DFT results

Within r²SCAN, an O atom (bonded to 2 Ga and 1 Zn; 2.63 Å from the defect) at interstitial H (charge +1; as a hydroxyl; nearest metals Ga at 2.3 Å, Ga at 2.4 Å, Ga at 2.6 Å, Zn at 2.7 Å and In at 2.7 Å) in amorphous oxide with a metal composition of In:Ga:Zn = 2:2:1 (remark: such values missed their lab check; a learned potential made the glass) is found to have a C_Q(¹⁷O) of 4.93 MHz and an EFG asymmetry parameter η of 0.65.

adsorbed atomic Au on Al/Au-terminated AuAl(101̄) (P21/m phase) (ideally cut slab, termination of lowest surface energy, bulk cell with β = 92°) was studied in r²SCAN (remark: this method missed its lab check on pure metals' adatoms; may depend on the cell's size; this ideal face wouldn't be stable in equilibrium), where its Em (∥ [010]) equals 0.46 eV and its ΔE_mig (∥ [010], relative to lowest metastable state on path) equals 0.14 eV.

the reaction SiH2N(C(CH3)(NCH(CH3)2))(CH(CH3)2)* → iPr-amd* + SiH2* on Ni/Si-terminated NiSi(111) (iPr-amd: N,N'-diisopropylacetamidinate) was studied in harmonic transition-state theory on r²SCAN+rVV10//rev-vdW-DF2 (remark: the same calculation in rev-vdW-DF2 missed its lab check on barriers), where its log10(kf/s⁻¹) at 200 °C equals 5.1, its log10(kf/s⁻¹) at 300 °C equals 6.3, its log10(kf/s⁻¹) at 400 °C equals 7.2 and its log10 of the reverse rate coefficient in s⁻¹ per surface site at 300 °C, for unit coverages of the reacting species equals 1.8.

The reaction C5H7O2* + H2 → Hacac + H* at a full inhibitor layer of acetylacetone (enol) (bound by Hacac → C5H7O2* + ½ H2; 2.5 per nm²) on Ru(0001) (clean surface) (cell footprint 1.57 nm²) was studied in r²SCAN+rVV10 (remark: this method missed its lab check on layers' densities and losses; the adsorbed molecule has a nearly broken bond), where its ΔE‡ (from the adsorbed state) equals 0.35 eV.

Within LAK, intermetallic Pd₃Be in Cmcm, no. 63 (crystal structure from r2SCAN, cell edges a, c, b in order of increasing length) is found to have an areal ballistic conductance for transport normal to the (111) plane of 0.678 ×10¹⁵ S/m².

Within HSE06-D3(BJ)//r²SCAN+rVV10, the reaction Hf(OCH3)4* → Hf vacancy + Hf(OCH3)4(g) at a top Hf atom (originally bonded to 4 O and 3 Cl) on Cl-terminated m-HfO₂(1̄11) (9.2 Cl nm⁻²) (simulation cell with a 1.31 nm² cross-section parallel to the surface) (remark: not checked against measurements; a state may be metastable; includes the strain of a crowded layer; may include a rearrangement of the surface) is found to have an E_des of the etch product of 3.72 eV.

the 180° domain wall on the (314̄0) plane in wurtzite AgI (IDB* with kinks 3.5 u.c. apart, migration step = shift of the existing kinks) was studied in r²SCAN+rVV10, where its d_mean(Ag) inside a domain equals 2.821 Å, its d_mean(Ag) at the domain wall equals 2.851 Å and its d_mean(Ag) at the domain-wall-motion transition state equals 2.845 Å.

The impurity-diffusion jump of one zirconium atom into a neighboring gold vacancy in gold in Fm3̄m, no. 225 (jump vector (0, 0.5, 0.5) in fractional coordinates, jump length 2.92 Å) was studied in GGA-PBEsol (remark: not checked against measurements; may depend on the cell's size), where its migration energy Em equals 1.10 eV.

Within scalar-relativistic PBE0, a two-atom system of uncharged Na and Ru in free space (lowest electronic state found, relative to the separated-atom limit) (remark: not checked against measurements) is found to have a pair potential V(r) at r = 0.5 Å of 954.2 eV, a pair potential V(r) at r = 0.6 Å of 525.3 eV, a pair potential V(r) at r = 0.7 Å of 311.6 eV, a pair potential V(r) at r = 0.8 Å of 195.4 eV, a pair potential V(r) at r = 0.9 Å of 126.6 eV and a pair potential V(r) at r = 1 Å of 82.38 eV.

The N recoil in aluminum nitride in P6₃mc, no. 186 (WZ, 4 bonds to Al, 192-atom cell, 0 K, knock-on ≈3° off [112̄0], 38° from head-on with a bonded atom, impact parameter b = 0.2 Å to N 3.1 Å ahead, E_PKA = 20.6 eV, single run) was studied in r²SCAN molecular dynamics, where its excess potential energy over the defect-free crystal at t = 292.53 fs equals 13.01 eV.

Within r²SCAN, an added Co atom in hydrogenated amorphous silicon carbide with 42% H (SiC:H) (q = 0, average of the lowest-energy sites of the cells) (remark: the glass is a bond-switching model) is found to have a total magnetic moment of 1 μ_B.

an O vacancy in a stack of amorphous Al2O3 between Mo(110) electrodes (7.4 Å from the electrode's outer plane at interface 1, in the amorphous Al2O3, at a site bonded to 3 Al, 8.9×10¹³ per cm²) was studied in LAK (remark: one site in one model; another charge is nearly as low; unstable Bader basins), where its Bader electrons gained by the electrode from the defect equals 0.12.

Within scalar-relativistic CCSD(T), an isolated pair of neutral Os and Pt atoms (lowest electronic state found, head-on collision, by centre-of-mass energy) (remark: not checked against measurements; lacks spin-orbit coupling, which matters here) is found to have a minimum approach distance at an energy of 3 eV of 1.797 Å, a minimum approach distance at an energy of 10 eV of 1.650 Å, a minimum approach distance at an energy of 30 eV of 1.463 Å, a minimum approach distance at an energy of 100 eV of 1.230 Å and a minimum approach distance at an energy of 300 eV of 1.008 Å.

Within DD-RSH-CAM, Mg at an interstitial site (Mgᵢ) in alpha-aluminum fluoride (remark: a further charge may be stable; a lower state may be missing; the guest may have taken a host atom's site; this method missed its lab check) is found to have a lowest charge state that is stable of 0.00 e.

Within PBE0-D3(BJ)//ωB97X-D3(BJ), the gas-phase dissociative ionization e⁻ + InMe(OtBu) → InMe + OtBu⁺ (rearranged) + 2 e⁻ (remark: not checked against measurements) is found to have a reaction threshold energy from thermochemistry at 0 K of 7.80 eV.

AlCp adsorbed on Al/Sc-terminated Al3Sc(111) was studied in optB88-vdW//rev-vdW-DF2 (remark: the same calculation in rev-vdW-DF2 missed its lab check), where its formation energy (against AlCp(g)) equals -1.67 eV and its E_f [reference phases: Al(s), CH₄(g), H₂(g)] equals 4.92 eV.